DFT results

Q: What does DD-r2SCAN give for C on Al's site next to Mg on Al's site in alpha-Al2O3 in R-3c (in its lowest form at each charge) (remark: not checked against measurements)?
A: The ΔV$_{rel}$ (q = +1, E$_F$ = E$_V$) is 6.4 Å^3 and the relaxation volume at charge +1, Fermi level at the bottom of the conduction band is 14.4 Å^3.

Task: estimate the transition-state theory on RPBE with PBEsol's prefactor result for a lone Zn ad-atom on Pd(100) (remark: the same calculation in r2SCAN+rVV10 missed its lab check on barriers; the slab's magnetism may be an artefact).
Answer: single-path hopping rate in the most favorable direction at 25 °C 210 s⁻¹, single-path hopping rate in the most favorable direction at 100 °C 25000 s⁻¹, single-path hopping rate in the most favorable direction at 250 °C 5.8e+06 s⁻¹ and single-path hopping rate in the most favorable direction at 400 °C 1.2e+08 s⁻¹